Computed values

| Compound | Symmetry | Theory | Theoretical minimum direct band gap [eV] |
|---|---|---|---|
| Sb3GaSe2S2Te2 | Cm | r2SCAN+D3(BJ)+SOC | 0.757 |